First-principles data

Task: estimate the r2SCAN+rVV10 result for Cl-covered In₀.₅Ga₀.₅As(110) at a coverage of 5.5 Cl atoms/nm², starting from the clean surface (1.46 nm² cell) (remark: a rebuilt layer, which a real surface needn't reach; the alloy is an ordered stand-in; this method missed its lab check on level shifts).
Answer: E_VBM − E_vac for the upper half of the slab -6.74 eV and E_LUMO − E_vac for the upper half of the slab -5.41 eV

Q: What does r2SCAN+rVV10 give for initially bare 4H-SiC(112̄0) after adsorption of 0.9 HCl per nm² (1.07 nm² cell) (remark: this method missed its lab check on level shifts)?
A: The E_VBM − E_vac for the upper half of the slab is -5.69 eV and the E_LUMO − E_vac for the upper half of the slab is -4.67 eV.

Q: What does HSE06//r2SCAN+rVV10 give for initially clean a-Al₂O₃ after O → 2 Br exchange at 2.7 O sites per nm² (1.11 nm² cell) (remark: a rebuilt layer, which a real surface needn't reach; one patch of a glass that a learned potential made)?
A: The E_VBM − E_vac for the upper half of the slab is -7.79 eV and the E_LUMO − E_vac for the upper half of the slab is -3.28 eV.

Task: estimate the HSE06//r2SCAN+rVV10 result for diamond(111), with one H on each top C atom, after adsorbing 1.1 HF per nm² (0.88 nm² cell) (remark: a rebuilt layer, which a real surface needn't reach; r2SCAN+rVV10 missed its lab check on level shifts; this coverage is unstable against its neighbours, or a lower structure was missed).
Answer: E_VBM − E_vac for the upper half of the slab -4.71 eV and E_LUMO − E_vac for the upper half of the slab -0.65 eV

Task: estimate the HSE06//r2SCAN+rVV10 result for a rearranged, initially bare monoclinic ZrO₂(001) surface in which 0.9 O atoms per nm² have each been replaced by 2 Cl (1.07 nm² cell).
Answer: E_VBM − E_vac for the upper half of the slab -8.98 eV and E_LUMO − E_vac for the upper half of the slab -3.43 eV

Q: What does HSE06//r2SCAN+rVV10 give for (111)-oriented bixbyite Y₂O₃ hydroxylated to 3.1 bridging OH per nm² and then covered with 1.0 adsorbed HCl per nm² (1.94 nm² cell) (remark: a rebuilt layer, which a real surface needn't reach)?
A: The E_VBM − E_vac for the upper half of the slab is -6.16 eV and the E_LUMO − E_vac for the upper half of the slab is -1.13 eV.